First-principles data

With PET-OMat-S (machine-learned potential), we obtain for monoclinic intermetallic Cu3In5 (Pm) (-1.5% biaxial strain in the (001) plane, other dimensions held) an E_strain of 3.782 meV atom⁻¹ and a ⟨σ_∥⟩ (tension positive) of -2.013 GPa.

With MACE-MPA-0 (machine-learned potential), we obtain for orthorhombic intermetallic NiAg2Al5 (Pmm2) (+1.2% biaxial strain in the (001) plane) a V/N of 16 A^3/atom.

With PBE+rVV10L, we obtain for t-tellurium (+1.5% uniaxial strain along [11-20]) (remark: doubtful: the gap is so narrow that the bands may be crossed or inverted) a calculated energy band gap of 0.1 eV. In experiments on unstrained Te (hexagonal, P3121), the band gap is 0.34 eV.

Calculations on hexagonal TiMoN2 (titanium molybdenum nitride) (P6_3/mmc) (+2% biaxial strain in the (0001) plane) with DFT-PBEsol yield a density of electronic states g(E) within roughly 0.2 eV on either side of the Fermi level of 0.457 states/eV per atom.